MS0 predicts that intermetallic BaSrNi₂Sn₂ (No. 8) has a near-Fermi-level density of states (DOS, window half-width ≈ 0.2 eV) of 0.564 states/eV per atom.

DFT (LDA) gives intermetallic Ti₂VNi₃ (No. 166) (+2% uniaxial strain along [1-100], other dimensions held) a near-Fermi-level density of states (DOS, window half-width ≈ 0.2 eV) of 1.404 states/eV per atom.

HISS+SOC predicts that SnAu₂SbBi₂ (No. 8) (at 4 GPa) (remark: doubtful: the k-mesh, or the interpolation on it, may be too coarse) has a near-Fermi-level density of states (DOS, window half-width ≈ 0.2 eV) of 0.329 states/eV per atom.

LAK predicts that SnV₄C₂Se (No. 187) has a near-Fermi-level density of states (DOS, window half-width ≈ 0.2 eV) of 0.652 states/eV per atom.

DFT (LDA) gives CuPdAsO (No. 129) (-0.75% biaxial strain in the (001) plane) a near-Fermi-level density of states (DOS, window half-width ≈ 0.2 eV) of 0.521 states/eV per atom.

N12 gives Zr2IrRu3 (R-3m) (on the lattice of Zr2IrCo3) a near-Fermi-level density of states (DOS, window half-width ≈ 0.2 eV) of 0.970 states/eV per atom.

DFT-r2SCAN predicts that RuCoPt2Al6 (P3m1) has a near-Fermi-level density of states (DOS, window half-width ≈ 0.2 eV) of 0.551 states/eV per atom, a Voigt–Reuss–Hill shear modulus of 73.14 GPa, a Young's modulus (Voigt–Reuss–Hill average) of 190.7 GPa, a stiffness matrix element C11 of 251.8 GPa, a stiffness matrix element C12 of 112.2 GPa and a stiffness matrix element C13 of 109.3 GPa.

optPBE-vdW gives AlGa₃N₃Sb (No. 6) a near-Fermi-level density of states (DOS, window half-width ≈ 0.2 eV) of 0.180 states/eV per atom.

DFT-PBEsol gives TiCo2IrSi5 (P3m1) (+1% biaxial strain in the (0001) plane, other dimensions held) a near-Fermi-level density of states (DOS, window half-width ≈ 0.2 eV) of 0.542 states/eV per atom, a total energy per atom referenced to zero strain of 3.066 meV/atom and an average in-plane stress (σxx + σyy)/2 (tensile > 0) of 3.839 GPa.

DFT-PBEsol gives VYOSe₂ (No. 12) (spins ferromagnetic) a near-Fermi-level density of states (DOS, window half-width ≈ 0.2 eV) of 0.733 states/eV per atom, a spin polarization around the Fermi energy of 96.24 % and a largest on-site spin moment of 1.868 μ_B.

DFT-r2SCAN gives intermetallic FePd₄Ni₄ (No. 139) (+3% biaxial strain in the (110) plane, other dimensions held) a near-Fermi-level density of states (DOS, window half-width ≈ 0.2 eV) of 0.800 states/eV per atom, a spin polarization around the Fermi energy of -66.58 %, a largest on-site spin moment of 3.444 μ_B, a total energy per atom referenced to zero strain of 26.17 meV/atom and an average in-plane stress (σxx + σyy)/2 (tensile > 0) of 9.877 GPa.

AM05 predicts that intermetallic TiCu₅Au₄ (No. 12) has a near-Fermi-level density of states (DOS, window half-width ≈ 0.2 eV) of 0.387 states/eV per atom.

DFT-r2SCAN predicts that WP2 (Cmc21) (+3.6% shear strain between [100] and [001]) has a near-Fermi-level density of states (DOS, window half-width ≈ 0.2 eV) of 0.168 states/eV per atom, a total energy per atom referenced to zero strain of 9.846 meV/atom and a shear stress σs of 5.891 GPa.

HSE03 gives WVTe₄ (tungsten vanadium telluride) (No. 8) a near-Fermi-level density of states (DOS, window half-width ≈ 0.2 eV) of 0.342 states/eV per atom.

AM05 predicts that Ta2CrZn (P4/mmm) has a near-Fermi-level density of states (DOS, window half-width ≈ 0.2 eV) of 0.447 states/eV per atom and a Fermi velocity averaged over the Fermi surface of 2.824 10⁵ m/s.

rev-vdW-DF2 predicts that 6R-TaS₂ (+1.2% shear strain between [11-20] and [0001]) has a near-Fermi-level density of states (DOS, window half-width ≈ 0.2 eV) of 0.577 states/eV per atom, a total energy per atom referenced to zero strain of 0.145 meV/atom and a shear stress σs of 0.213 GPa.

DFT-PBEsol predicts that HfTiV₂N₄ (hafnium titanium vanadium nitride) (No. 25) (-1.6% uniaxial strain along [001]) has a near-Fermi-level density of states (DOS, window half-width ≈ 0.2 eV) of 0.605 states/eV per atom, a total energy per atom referenced to zero strain of 3.293 meV/atom and an applied uniaxial stress (σ > 0 for tension) of -6.826 GPa.

DFT-r2SCAN predicts that Ti₄B₂SnPb (No. 10) (on the lattice of Ti4C2SnPb) has a near-Fermi-level density of states (DOS, window half-width ≈ 0.2 eV) of 0.317 states/eV per atom.

DFT (LDA) gives alpha-VSr₂O₄ (No. 139) (-1% biaxial strain in the (100) plane) a near-Fermi-level density of states (DOS, window half-width ≈ 0.2 eV) of 0.335 states/eV per atom, a spin polarization around the Fermi energy of 80.17 % and a largest on-site spin moment of 0.660 μ_B.

AM05 predicts that KScRu2O6 (P4/mmm) (at 12 GPa) has a near-Fermi-level density of states (DOS, window half-width ≈ 0.2 eV) of 0.582 states/eV per atom.

DFT-PBEsol predicts that intermetallic Mn₅Ni (No. 38) has a near-Fermi-level density of states (DOS, window half-width ≈ 0.2 eV) of 1.307 states/eV per atom.

TASK gives CdAsI (P21/m) (+1.5% biaxial strain in the (001) plane) a near-Fermi-level density of states (DOS, window half-width ≈ 0.2 eV) of 0.185 states/eV per atom.

r2SCAN+SOC predicts that intermetallic Sr₅Ag (No. 123) (-1% biaxial strain in the (100) plane) has a near-Fermi-level density of states (DOS, window half-width ≈ 0.2 eV) of 1.039 states/eV per atom.

rSCAN predicts that intermetallic AuCu (No. 221) has a near-Fermi-level density of states (DOS, window half-width ≈ 0.2 eV) of 0.291 states/eV per atom and a Fermi velocity averaged over the Fermi surface of 11.28 10⁵ m/s.